First-principles data

ZrO₂:Gd,Ti (P21/c monoclinic), Gd on 12.5% and Ti on 6.25% of cation sites, compensating vacancies on 3.12% of O sites, stress-free, Zr₂₆Gd₄Ti₂O₆₂ SQS supercell, one configuration by r2SCAN+rVV10 (remark: not checked against measurements; the polar phase is strongly distorted) => energy referenced to the polar Pca21 structure -4.3 meV per formula unit